r2SCAN+rVV10 predicts that a Br atom (bonded to 2 Zn of the surface) of reacted HBr (split into Br (on Zn) and H (on O)) on ZnO(10-10) (wurtzite, clean surface) (surface concentration Γ = 0.75 nm⁻²) (remark: other products may be lower) has a shortest Br–Zn_surf bond distance of 2.43 Å, a max. Br-Zn bond length (adsorbate-substrate) of 2.59 Å and a height above the topmost non-hydrogen atom of the adsorbate-free surface of 2.0 Å.